DFT (r2SCAN) predicts that ordered AgTa₀.₅Nb₀.₅O₃ in P2₁/c has a formation energy of -2.1 eV per atom.

r2SCAN+U gives Li₄VCl₆F in F4̄3m a bulk modulus of 30 GPa.

r2SCAN+rVV10 predicts that Sc2BeB2C in Pmm2 has a shear modulus of 180 GPa and a Young's modulus of 405 GPa.

DFT (r2SCAN) predicts that Ba₄Mn₃NbO₁₂ in R3̄m has a density of 6.24 g/cm³ and a cohesive energy of 5.69 eV/atom.

DFT (r2SCAN) predicts that LiCo₂As₂ in I4/mmm has a formation energy of -0.3 eV per atom.

r2SCAN+rVV10 predicts that Ag₅Au₃Hg₄P₈ in P2/m has a formation energy of -0.1 eV per atom.

r2SCAN+rVV10 predicts that In₂Se₂S in I4₁/amd has a formation energy of -0.7 eV per atom.

DFT (r2SCAN) predicts that ordered CsGa₀.₅Al₀.₅H₂ in Pmma has a net magnetic moment of 0.0 μB per atom.

DFT (r2SCAN) gives OsIrB₂ in Pmm2 a volume of 10 Å³ per atom.

PBE, unrelaxed predicts that NiFeO(PO4) in C2/c has a mean altermagnetic splitting in PBE of 0.066 eV, a largest altermagnetic splitting in PBE of 0.35 eV and a largest site moment in PBE of 3.59 μB.

DFT (r2SCAN) gives SrMnAsH in P4/nmm a density of 4.74 g/cm³, an energy above competing phases of -69 meV/atom and a cohesive energy of 3.45 eV/atom.

DFT-PBE predicts that HfPd in Cmcm has a shear modulus of 31 GPa and a Young's modulus of 86 GPa.

PBE+U predicts that Ba₂Co₂O₅ in C2/c has a formation energy of -2.0 eV per atom.

DFT (r2SCAN) gives TiMoOs₂ in Fm3̄m a net magnetic moment of 0.0 μB per atom.

r2SCAN+U fit to orders, mean field gives VO₂ in P2₁/c (transition: Curie) a mean-field Curie temperature by the fit to orders of 181 K.

DFT-PBE gives hexagonal Rb₃Sb in P6₃/mmc a net magnetic moment of 0.0 μB per atom.

DFT (r2SCAN) gives PbOs₂O₆ in Pnma a formation energy of -1.2 eV per atom.

DFT (r2SCAN) predicts that ZrNiGe in P6₃mc has a bulk modulus of 150 GPa.

r2SCAN+rVV10 gives Mg₄P₂Te in R3̄m a volume of 21 Å³ per atom.

r2SCAN+U predicts that AgNiFeF₆ in P4₂nm has a net magnetic moment of 0.3 μB per atom.

DFT-PBE predicts that Pb5O2F6 in Cm has a net magnetic moment of 0.0 μB per atom.

DFT (r2SCAN) gives NH₄PCl₄ in C2/m a net magnetic moment of 0.0 μB per atom.

HSEsol gives RbTl₄Br₂Cl₃ in Immm a calculated band gap of 3.2 eV.

DFT-PBE predicts that Ta₂Nb₃Si₃B in Cmcm has a net magnetic moment of 0.0 μB per atom.